Within r²SCAN + T-matrix, Ta substituting for Ga in GaN (gallium(III) nitride) (in the q = +2 charge state) (remark: not checked against measurements; the defect's scattering is probably a little low; a charged defect's resonance can depend on the cell's size) is found to have a ν_res, lowest resonant scattering frequency of phonons, sharp or broad, from phase shifts of 3.5 THz.

Cd on C's site in 3C-SiC [F-43m] (charge +4) was studied in HSE06 (partly with r²SCAN force constants) + T-matrix (remark: not checked against measurements; the defect's scattering is probably a little low; a charged defect's resonance can depend on the cell's size; from a small supercell, whose images affect the defect strongly; rough, as an atom is too loosely held to be harmonic), where its ν_res, lowest resonant scattering frequency of phonons, sharp or broad, from phase shifts equals 1.3 THz.

Within HSE06 (partly with r²SCAN force constants) + T-matrix, Bi on C's site in C [Fd-3m] (neutral, 1 unpaired electron) (remark: not checked against measurements; leaves out scattering by the defect's spin or reorientation; from a small supercell, whose images affect the defect strongly) is found to have a ν_res, lowest resonant scattering frequency of phonons, sharp or broad, from phase shifts of 3.8 THz.

Within HSE06 (partly with r²SCAN force constants) + T-matrix, Mg substituting for B in BN (boron nitride) [F-43m] (in the q = -1 charge state) (remark: not checked against measurements; the defect's scattering is probably a little low; a charged defect's resonance can depend on the cell's size) is found to have a ν_res, lowest resonant scattering frequency of phonons, sharp or broad, from phase shifts of 9.6 THz.

Within PBEsol (partly with r²SCAN force constants) + T-matrix, N on As's site in zinc-blende GaAs [F-43m] (neutral) (remark: not checked against measurements) is found to have a ν_res, lowest resonant scattering frequency of phonons, sharp or broad, from phase shifts of 3.2 THz.

Within r²SCAN + T-matrix, Au substituting for Ga in ZnInGaO4 (indium gallium zinc oxide) [R3m] (ordered structure, neutral charge state) (remark: not checked against measurements; the real, disordered material conducts heat much less well) is found to have a ν_res, lowest resonant scattering frequency of phonons, sharp or broad, from phase shifts of 1.7 THz.